First-principles data

Compound & Space group & System & Method & Remark & Highest optical phonon frequency at Γ [cm-1] \\
\hline
Sc4TiO8 & C2/m & +0.75% biaxial strain in the (010) plane & DFT-r2SCAN & without LO-TO splitting & 708 \\
LaCd & Cmcm & - & DFT-PBEsol & without LO-TO splitting & 141 \\
TaWMo2C4 & P2/m & - & PET-OMat-S (machine-learned potential) & without LO-TO splitting & 668 \\
Pt4Zn & I4/m & - & DFT-r2SCAN & without LO-TO splitting & 170 \\